Computed values

Tricarbonyl(2,3-dimethylbutadiene)ruthenium adsorbed on hydroxylated (0001) surface of hexagonal La$_{2}$O$_{3}$ with 10.0 OH groups per nm² (1.20 nm² cell, gas at 10 Pa) was studied in transition-state theory on HSE06-D3(BJ)//r2SCAN+rVV10 (remark: not checked against measurements; the slab has a lower form; the surface has many forms, and lower ones may exist), where its log10 θ$_{eq}$ of the intact molecule at 250 °C, neglecting reactions equals -4.9.